First-principles data

With DFT-HSE06, we obtain for TiAuIn2 [P4/mmm] an electronic density of states near the Fermi level (within about 0.4 eV) of 0.459 states/eV per atom. Calculations on TiSe2 [Fd-3m] (on the lattice of TiS2) with r2SCAN+rVV10 yield an electronic density of states near the Fermi level (within about 0.4 eV) of 0.240 states/eV per atom. With DFT-PBEsol, we obtain for D022 NbAl3 [I4/mmm] an electronic density of states near the Fermi level (within about 0.4 eV) of 0.179 states/eV per atom and a maximum phonon frequency at Γ (simulation cell) of 380.6 cm-1. With DFT (LDA), we obtain for Ba3CaFe2Se9 [P3m1] (remark: not the ground state) an electronic density of states near the Fermi level (within about 0.4 eV) of 0.772 states/eV per atom and a largest local spin magnetic moment μ_spin of 2.493 μB. With MVS, we obtain for B3P2Bi [P3m1] (on the lattice of B3P2Sb) an electronic density of states near the Fermi level (within about 0.4 eV) of 0.072 states/eV per atom. With DFT-r2SCAN, we obtain for TaPd [P4/mmm] an electronic density of states near the Fermi level (within about 0.4 eV) of 0.673 states/eV per atom and a maximum phonon frequency at Γ (simulation cell) of 214.7 cm-1. Calculations on MgGd3O [R-3m] with DFT-PBEsol yield an electronic density of states near the Fermi level (within about 0.4 eV) of 1.216 states/eV per atom and a largest local spin magnetic moment μ_spin of 6.881 μB. Calculations on Y3GeC [Pm-3m] with DFT-HSE06 yield an electronic density of states near the Fermi level (within about 0.4 eV) of 0.372 states/eV per atom and a maximum phonon frequency at Γ (simulation cell) of 522.2 cm-1. Calculations on TiTa2C2 [Immm] with vdW-DF-cx yield an electronic density of states near the Fermi level (within about 0.4 eV) of 0.483 states/eV per atom. Calculations on YCl [C2/m] with rVV10 yield an electronic density of states near the Fermi level (within about 0.4 eV) of 1.114 states/eV per atom. With r2SCAN+rVV10, we obtain for Ni8AgAu [P2/m] an electronic density of states near the Fermi level (within about 0.4 eV) of 1.064 states/eV per atom, a spin polarisation near the Fermi level of -71.53 %, a largest local spin magnetic moment μ_spin of 0.826 μB and an excess enthalpy over a mechanical mixture of R-3m Ni4Ag and R-3m Ni4Au of -8.780 meV/atom. Calculations on InGa2PSb2 [Cm] with DFT-r2SCAN yield an electronic density of states near the Fermi level (within about 0.4 eV) of 0.074 states/eV per atom. Calculations on Hf3Ta2NbC6 [P-3m1] (on the lattice of Ti3Ta2NbC6) with DFT-r2SCAN yield an electronic density of states near the Fermi level (within about 0.4 eV) of 0.240 states/eV per atom. With r2SCAN+rVV10, we obtain for NbNiRhAl3 [I4/mmm] an electronic density of states near the Fermi level (within about 0.4 eV) of 0.493 states/eV per atom and an excess enthalpy over a mechanical mixture of P4/mmm NbNi2Al3 and P4/mmm NbRh2Al3 of 33.83 meV/atom. Calculations on Mg4Co3PtSb4 [P-43m] with DFT-PBEsol yield an electronic density of states near the Fermi level (within about 0.4 eV) of 0.751 states/eV per atom, a Hill shear modulus of 45.76 GPa, a Young's modulus (Voigt–Reuss–Hill average) of 119.1 GPa, a maximum phonon frequency at Γ (simulation cell) of 296.4 cm-1, an excess enthalpy over a mechanical mixture of F-43m MgCoSb and F-43m MgPtSb of -0.227 meV/atom and a νH of 0.301. With AM05, we obtain for Si4GeC3 [P-43m] an electronic density of states near the Fermi level (within about 0.4 eV) of 0.198 states/eV per atom and an excess enthalpy over a mechanical mixture of F-43m SiC and F-43m SiGe of 404.0 meV/atom. With rev-vdW-DF2, we obtain for Pb3CdSn2Te6 [Amm2] an electronic density of states near the Fermi level (within about 0.4 eV) of 0.178 states/eV per atom. Calculations on Sn2Te2S [C2/m] with rVV10 yield an electronic density of states near the Fermi level (within about 0.4 eV) of 0.519 states/eV per atom and a maximum phonon frequency at Γ (simulation cell) of 164.9 cm-1. With DFT-HSE06, we obtain for Ti5Al [Cmmm] an electronic density of states near the Fermi level (within about 0.4 eV) of 0.831 states/eV per atom. Calculations on ScTiFe2Re2 [Imm2] with LDA (VWN) yield an electronic density of states near the Fermi level (within about 0.4 eV) of 1.095 states/eV per atom, a spin polarisation near the Fermi level of -1.54 % and a largest local spin magnetic moment μ_spin of 1.505 μB. Calculations on Al8N5P3 [P3m1] with DFT (LDA) yield an electronic density of states near the Fermi level (within about 0.4 eV) of 0.062 states/eV per atom. With optB86b-vdW, we obtain for TaVAl [Imma] an electronic density of states near the Fermi level (within about 0.4 eV) of 0.840 states/eV per atom. Calculations on Nb2Pd3Pt3 [C222] with BEEF-vdW yield an electronic density of states near the Fermi level (within about 0.4 eV) of 0.564 states/eV per atom and an excess enthalpy over a mechanical mixture of I4/mmm NbPd3 and I4/mmm NbPt3 of -15.21 meV/atom. Calculations on Mg2ScWO6 [R3] with WC yield an electronic density of states near the Fermi level (within about 0.4 eV) of 0.541 states/eV per atom. With SCAN+rVV10, we obtain for Fe3Co2Ni [P2/m] an electronic density of states near the Fermi level (within about 0.4 eV) of 0.694 states/eV per atom, a spin polarisation near the Fermi level of -63.55 % and a largest local spin magnetic moment μ_spin of 2.948 μB. Calculations on Ta2V2WCr [P4mm] with HSE12 yield an electronic density of states near the Fermi level (within about 0.4 eV) of 0.770 states/eV per atom. Calculations on Ga5AlPN5 [P3m1] with rev-vdW-DF2 yield an electronic density of states near the Fermi level (within about 0.4 eV) of 0.054 states/eV per atom. Calculations on Mg3HgSe4 [Pm-3m] with DFT-PBEsol yield an electronic density of states near the Fermi level (within about 0.4 eV) of 0.113 states/eV per atom, a Hill shear modulus of 35.93 GPa, a Young's modulus (Voigt–Reuss–Hill average) of 91.60 GPa, a maximum phonon frequency at Γ (simulation cell) of 196.6 cm-1, an excess enthalpy over a mechanical mixture of Fm-3m MgSe and Fm-3m HgSe of 26.91 meV/atom and a νH of 0.275. With SOGGA, we obtain for Nb3IrNi2 [P4/mmm] an electronic density of states near the Fermi level (within about 0.4 eV) of 0.918 states/eV per atom. With r2SCAN+SOC, we obtain for HfTaN [P4/nmm] an electronic density of states near the Fermi level (within about 0.4 eV) of 0.431 states/eV per atom. With MS1, we obtain for Ta3Nb5Pt2 [Amm2] an electronic density of states near the Fermi level (within about 0.4 eV) of 0.990 states/eV per atom and an excess enthalpy over a mechanical mixture of Fmmm Ta4Pt and Fmmm Nb4Pt of -0.688 meV/atom. With DFT-r2SCAN, we obtain for Sr2IrPtGe6 [Amm2] an electronic density of states near the Fermi level (within about 0.4 eV) of 0.303 states/eV per atom, a maximum phonon frequency at Γ (simulation cell) of 248.5 cm-1 and an excess enthalpy over a mechanical mixture of I4mm SrIrGe3 and I4mm SrPtGe3 of -5.976 meV/atom.